First-principles data

crystal, symmetry, system, theory, WF [eV]
NiZnAl4, I41/amd, "(101) surface, no spin", DFT (r2SCAN), 4.4